First-principles data

1. NaCaIrH₆ (F4̄3m, no. 216), neutral H monovacancy, 72 atoms/cell: DFT-PBEsol total magnetic moment per cell 1 Bohr magnetons, maximum spin magnetic moment on a single atom 0.115 Bohr magnetons
2. MnSn₄Te₅ (I4, no. 79), neutral Cu interstitial, 30 atoms/cell: TM (remark: not the ground state; doubtful: the moment doesn't fit the electron count, so bands are partly filled on this k-mesh) total magnetic moment per cell 14.88 Bohr magnetons, maximum spin magnetic moment on a single atom 4.223 Bohr magnetons
3. Ba₂VN₃ (Cmcm, no. 63), substitutional S impurity at the N site (6-fold site), 1 out of 18: DFT-PBEsol (remark: doubtful: the moment doesn't fit the electron count, so bands are partly filled on this k-mesh) total magnetic moment per cell 0.662 Bohr magnetons, maximum spin magnetic moment on a single atom 0.116 Bohr magnetons
4. monoclinic Ga₂S₃, substitutional Pb impurity at the Ga site (site 2 of 2), 1 out of 12: DFT-PBEsol total magnetic moment per cell 1 Bohr magnetons, maximum spin magnetic moment on a single atom 0.237 Bohr magnetons
5. LiCd₂GaS₄ (I4̄2m, no. 121), neutral Ga monovacancy, 32 atoms/cell: GAM total magnetic moment per cell 3 Bohr magnetons, maximum spin magnetic moment on a single atom 0.420 Bohr magnetons
6. alpha-UO₃ (P3̄m1, no. 164), substitutional N impurity at the O site (2-fold site), 1 out of 27: DFT-PBEsol total magnetic moment per cell 1 Bohr magnetons, maximum spin magnetic moment on a single atom 0.500 Bohr magnetons
7. VS₂N₃Br₂ (P1̄, no. 2), neutral N monovacancy (site 1 of 3), 32 atoms/cell: TASK total magnetic moment per cell 1 Bohr magnetons, maximum spin magnetic moment on a single atom 1.173 Bohr magnetons
8. AlB4N5 (I-4), neutral N vacancy (3-fold site), 30-atom cell: DFT (r2SCAN) total magnetic moment per cell 1 Bohr magnetons, maximum spin magnetic moment on a single atom 0.243 Bohr magnetons
9. V₂CS (P6₃/mmc, no. 194), substitutional Cr impurity at the vanadium site, 1 out of 16: DFT-PBEsol (remark: doubtful) total magnetic moment per cell 1.032 Bohr magnetons
10. Fe3O4 (I41/amd), Sb substituting for Fe (6-fold site), 1 in 12: HSE12 total magnetic moment per cell 49 Bohr magnetons, maximum spin magnetic moment on a single atom 4.218 Bohr magnetons
11. Fe2Ge3 (P-4c2), neutral Ge vacancy (4-fold site), 40-atom cell: DFT (r2SCAN) (remark: doubtful) total magnetic moment per cell 4 Bohr magnetons, maximum spin magnetic moment on a single atom 2.201 Bohr magnetons
12. MgPbF₆ (R3̄, no. 148), substitutional In impurity at the Pb site, 1 out of 4: r2SCAN+rVV10 total magnetic moment per cell 1 Bohr magnetons, maximum spin magnetic moment on a single atom 0.136 Bohr magnetons
13. alpha-CaF₂, substitutional Rh impurity at the Ca site, 1 out of 8: WC total magnetic moment per cell 3 Bohr magnetons, maximum spin magnetic moment on a single atom 2.235 Bohr magnetons
14. Fe4Co4PtNi (P4mm), Mo substituting for Fe (site 1 of 4), 1 in 16: DFT-PBEsol (remark: doubtful) total magnetic moment per cell 71.17 Bohr magnetons
15. Fe2PtAl3 (P4/mmm), neutral Al vacancy (14-fold site), 24-atom cell: DFT (LDA) (remark: doubtful) total magnetic moment per cell 5.765 Bohr magnetons
16. pyrite-type PbO₂ (Pa3̄, no. 205), substitutional Rh impurity at the Pb site, 1 out of 8: DFT (r2SCAN) (remark: doubtful: the moment doesn't fit the electron count, so bands are partly filled on this k-mesh) total magnetic moment per cell 1.299 Bohr magnetons, maximum spin magnetic moment on a single atom 0.708 Bohr magnetons
17. BaNb2O6 (Pbam), Ir substituting for Nb, 1 in 8: r2SCAN+D3(BJ)-ATM total magnetic moment per cell 2 Bohr magnetons, maximum spin magnetic moment on a single atom 0.906 Bohr magnetons
18. Sb₄Te₃ (C2/m, no. 12), substitutional Mn impurity at the Sb site (site 4 of 4), 1 out of 24: r2SCAN+rVV10 (remark: doubtful: the moment doesn't fit the electron count, so bands are partly filled on this k-mesh) total magnetic moment per cell 4.222 Bohr magnetons, maximum spin magnetic moment on a single atom 4.313 Bohr magnetons
19. wurtzite ZnS, substitutional vanadium impurity at the Zn site, 1 out of 24: DFT (LDA) total magnetic moment per cell 3 Bohr magnetons, maximum spin magnetic moment on a single atom 2.655 Bohr magnetons
20. MgPbSnSe₃ (P3m1, no. 156), substitutional Ga impurity at the Sn site, 1 out of 4: DFT-PBEsol (remark: doubtful) total magnetic moment per cell 0.212 Bohr magnetons, maximum spin magnetic moment on a single atom 0.052 Bohr magnetons
21. 2H-BaNiO3 (P63/mmc), V substituting for Ni, 1 in 6: PBEsol+SOC total magnetic moment per cell 1 Bohr magnetons, maximum spin magnetic moment on a single atom 0.242 Bohr magnetons, largest magnitude of the atomic orbital moment μL 0.039 Bohr magnetons
22. beta-Y₂Si₂O₇, substitutional Rh impurity at the Si site, 1 out of 6: PBEsol+SOC total magnetic moment per cell 0.995 Bohr magnetons, maximum spin magnetic moment on a single atom 0.539 Bohr magnetons, largest magnitude of the atomic orbital moment μL 0.115 Bohr magnetons
23. Ba3Sc2WO9 (P-3m1), neutral O vacancy (next to 1 W), 30-atom cell: DFT-PBEsol (remark: doubtful: the moment doesn't fit the electron count, so bands are partly filled on this k-mesh) total magnetic moment per cell 0.745 Bohr magnetons, maximum spin magnetic moment on a single atom 0.094 Bohr magnetons
24. Pd9NiSn2 (P4/mmm), Pb substituting for Sn, 1 in 4: DFT-PBEsol (remark: doubtful: the cells may be in different spin or electronic states, so their differences needn't come from the stated change) total magnetic moment per cell 2.165 Bohr magnetons
25. ScInS2 (R-3m), Pb substituting for In, 1 in 7: DFT-PBEsol (remark: doubtful) total magnetic moment per cell 0.332 Bohr magnetons, maximum spin magnetic moment on a single atom 0.040 Bohr magnetons
26. LuHCl, substitutional O impurity at the H site in a sheet, 1 out of 8: DFT (r2SCAN) (remark: doubtful: the moment doesn't fit the electron count, so bands are partly filled on this k-mesh) total magnetic moment per cell 0.556 Bohr magnetons, maximum spin magnetic moment on a single atom 0.030 Bohr magnetons
27. MgMnBi₂S₄Br₂ (C2/m, no. 12), neutral Br on the S site (3-fold site), 30 atoms/cell: DFT (r2SCAN) (remark: not the ground state; doubtful) total magnetic moment per cell 14 Bohr magnetons
28. scheelite-type SrMoO₄, substitutional Y impurity at the Mo site, with 12.5% yttrium: DFT (LDA) total magnetic moment per cell 3 Bohr magnetons, maximum spin magnetic moment on a single atom 0.625 Bohr magnetons
29. HfSiC2 (P63mc), B substituting for Si (site 2 of 2), 1 in 12: DFT-PBEsol (remark: doubtful: this method may have relaxed the cell to another structure than the given one) total magnetic moment per cell 0.924 Bohr magnetons, maximum spin magnetic moment on a single atom 0.106 Bohr magnetons
30. Mg₂ZnSn₅O₈ (Pmm2, no. 25), substitutional In impurity at the Mg site (site 2 of 2), 1 out of 4: DFT (r2SCAN) (remark: doubtful) total magnetic moment per cell 0.000 Bohr magnetons, maximum spin magnetic moment on a single atom 0.000 Bohr magnetons
31. LaOH (R3̄m, no. 166), substitutional Cl impurity at the O site, 1 out of 8: DFT (r2SCAN) total magnetic moment per cell 1 Bohr magnetons, maximum spin magnetic moment on a single atom 0.060 Bohr magnetons
32. BaAl₂O₄ (P6₃22, no. 182), substitutional Pb impurity at the Al site, with 8.33% lead: optPBE-vdW total magnetic moment per cell 1.001 Bohr magnetons, maximum spin magnetic moment on a single atom 0.184 Bohr magnetons